DFT results

NdO2 (space group C2/m), (0 1 0)-oriented surface, film thickness 6.0 Å | r2SCAN meta-GGA | vacuum work function 4.03 eV
FeCo4NiPd2 (space group Cm) | r2SCAN meta-GGA | magnetization M 1.47 μB/atom
LiGaSi2O6 (space group C2/c), germanium substitutional on silicon, 1 out of 8 | r2SCAN+D3(BJ) (remark: doubtful: the cell isn't fully relaxed) | substitution energy 3.86 eV
CuTeSe (space group P213), (1 1 0)-oriented surface, film thickness 8.9 Å | HSE06 hybrid DFT (remark: doubtful: it includes the strain energy of another functional's geometry) | surface energy per unit area 0.20 J m⁻²
In2GaBSb4 (space group Pmm2), neutral gallium vacancy defect, 32-atom supercell | DFT (PBEsol) | density of states within about 0.4 eV of the Fermi energy 0.337 states/eV per atom
Ca2HfO4 (space group Pbam), zirconium substitutional on hafnium, 1 out of 4 | HSE06 hybrid DFT (remark: doubtful: it includes the strain energy of another functional's geometry) | substitution energy 0.15 eV
MnCo2 (space group Cmcm) | r2SCAN meta-GGA | heat of formation 0.36 eV per atom
Rb2KAs (space group P63/mmc), (0001) surface, 10.7 Å film | DFT-LDA | CBM depth below vacuum 2.15 eV
YIrZn (space group Cmcm), platinum substitutional on iridium, 1 out of 12 | r2SCAN+rVV10 | substitution energy -0.93 eV
Hf4TeSe3 (space group C2) | PET-OMat-S (machine-learned potential) | atomic volume 20.6 Å³/atom
FrZnBi (space group P-6m2), (11-20)-oriented surface, film thickness 11.7 Å | optPBE-vdW | CBM depth below vacuum 3.19 eV
PtAg (space group Pmmn), gold substitutional on silver, 1 out of 16 | DFT (PBEsol) | density of states within about 0.4 eV of the Fermi energy 0.480 states/eV per atom
AgS2 (space group Pa-3), (0 0 1)-oriented surface, film thickness 6.1 Å | r2SCAN meta-GGA | mean distance to the closest neighbouring atom 2.212 Å | z_max − z_min of the slab's atomic positions 4.338 Å | shortest interatomic contact 2.024 Å
Cs3ReO4 (space group Imm2), As substituting for O (5-fold site), 25% As | DFT (PBEsol) | unit-cell parameter a 6.397 Å | cell length b 9.956 Å | cell length c 7.628 Å | mean dopant–nearest-neighbour distance 2.343 Å | relative change in volume per atom 22.26 %
alpha-NaHg, (0 0 1)-oriented surface, film thickness 7.7 Å | DFT (PBEsol) (remark: doubtful) | vacuum work function 2.97 eV
Sc3MnS6 (space group R3), lead substitutional on scandium (site 1 of 3), 1 out of 9 | HSE06 hybrid DFT | substitution energy 5.00 eV
D023 MgAg3 (space group I4/mmm), (100) surface, 6.1 Å film | DFT (PBEsol) | vacuum work function 4.20 eV
Sc3Rh2PdGa3 (space group P-62m), (10-10) surface, 6.2 Å film | DFT (PBEsol) (remark: doubtful) | density of states within about 0.2 eV of the Fermi energy 0.740 states/eV per atom
CsRbLi4Sb2 (space group Pmm2) | HSE06 hybrid DFT | computed largest gap near E_F 1.361 eV | computed gap between the highest occupied and lowest unoccupied levels 1.361 eV
FrCrSe2, (11-20) thin film, ~8 Å thick, indexed on the ordered crystal's axes | r2SCAN meta-GGA | ionisation energy 3.17 eV
ScNbRuRh (space group F-43m) | DFT (PBEsol) | heat of formation -0.53 eV per atom
MnGaB (space group Cmmm), (110) surface, 11.1 Å film | r2SCAN meta-GGA | density of states within about 0.2 eV of the Fermi energy 0.367 states/eV per atom | spin polarization near the Fermi level -1.36 % | maximum atom-resolved spin moment 2.882 μ_B
Mg5Y (space group R32), (10-10) surface, 9.6 Å film | DFT (PBEsol) | vacuum work function 3.32 eV
Ti2CoAl (space group Cm), tantalum substitutional on titanium (3-fold site), 1 out of 18 | DFT (PBEsol) | unit-cell parameter a 4.949 Å | cell length b 2.846 Å | cell length c 8.472 Å | mean dopant–neighbour distance over the 3 closest atoms 2.523 Å | relative change in volume per atom 0.492 %